Computed values

Q: What does r²SCAN+rVV10 give for Cs$_2$(N$_3$)Br [P4/mbm, no. 127]?
A: The mean atomic volume is 27 Å^3/atom.

Task: estimate the r²SCAN+rVV10 result for MgMnSbF$_7$ [P1, no. 1].
Answer: mean atomic volume 13 Å^3/atom